Calculated properties

compound & symmetry & case & functional & remark & result \\
\hline
BN & F-43m & O on N's site & hybrid DFT (HSE06) & - & nearest-neighbour O–B distance, charge state -1 1.53 Å; Δr(O) from the lattice site, q = -1 0.18 Å \\
organosilicate glass (SiCOH) with two methyl groups to three Si (modelled as Si27C18O45H54) & - & reaction Si-O + HBr → Si-Br + H-O of one molecule with one Si-O bond, at one 1.65 Å bond picked for a low transition state, with the attacked Si bonded to 3 O and 1 C, and the leaving O to 2 Si at an angle of 127° to the bond & rev-vdW-DF2 on r2SCAN+rVV10 geometries & the same calculation in r2SCAN+rVV10 missed its lab check on reaction energies; the glass is a bond-switching model & energy change on reaction, starting from the free gas and the gas-free glass (negative when favoured) 0.16 eV \\
reaction MoH(Cp)* → Mo(Cp)* + H* on Si-terminated hexagonal MoSi2(10-11) & - & - & harmonic transition-state theory on optB88-vdW//rev-vdW-DF2 & the same calculation in rev-vdW-DF2 missed its lab check on barriers & log10 of the forward rate constant in s⁻¹ at 200 °C 6.1; log10 of the forward rate constant in s⁻¹ at 300 °C 7.3; log10 of the forward rate constant in s⁻¹ at 400 °C 8.3; base-10 logarithm of the per-site reverse rate constant in s⁻¹ at 300 °C and unit coverages 6.6 \\
molybdenite (MoS$_2$) & P6$_3$/mmc, hexagonal & O-on-S substitution neighboring a H interstitial, 2H polytype, at the measured lattice, charge +1, C3v symmetry, local vibrational mode: the highest of 3, mainly a stretch of O-H & hybrid DFT (HSE06) & - & harmonic vibrational frequency 3686 cm-1 \\